tetragonal PdPt15Zn4 (P4/mmm) by r²SCAN -> resistivity–mean free path product along the worst axis 11.9 ×10⁻¹⁶ Ω m²
monoclinic Ti5Co2 (C2/c) by r²SCAN -> resistivity–mean free path product along the worst axis 60.6 ×10⁻¹⁶ Ω m²
Sc3Rh2Al9 (Immm) by r²SCAN -> resistivity–mean free path product along the worst axis 32.7 ×10⁻¹⁶ Ω m²
Y2NiAuGa4 (Amm2) by r²SCAN -> resistivity–mean free path product along the worst axis 37.9 ×10⁻¹⁶ Ω m²
tetragonal Ca2PtCu3Ga4 (P-4m2) by r²SCAN -> resistivity–mean free path product along the worst axis 32.5 ×10⁻¹⁶ Ω m²
Sr2Pt2In3 (C2/m) by r²SCAN -> resistivity–mean free path product along the worst axis 31.9 ×10⁻¹⁶ Ω m²
trigonal ordered YMg0.5Zn1.5 (P-3m1) by r²SCAN -> resistivity–mean free path product along the worst axis 22.5 ×10⁻¹⁶ Ω m²
tetragonal AgCuAsS4 (I-4) by r²SCAN -> resistivity–mean free path product along the worst axis 58.0 ×10⁻¹⁶ Ω m², transport spin polarisation -63 %
La3Cu4Ga4 (Immm) by r²SCAN -> resistivity–mean free path product along the worst axis 28.4 ×10⁻¹⁶ Ω m²
monoclinic Ba5Si (C2/m) by r²SCAN -> resistivity–mean free path product along the worst axis 126 ×10⁻¹⁶ Ω m²
orthorhombic Ta2Zn3Al3 (Pmmm) by r²SCAN -> resistivity–mean free path product along the worst axis 15.6 ×10⁻¹⁶ Ω m²
tetragonal Cu5ZnAl2 (I4/mmm) by r²SCAN -> resistivity–mean free path product along the worst axis 9.19 ×10⁻¹⁶ Ω m²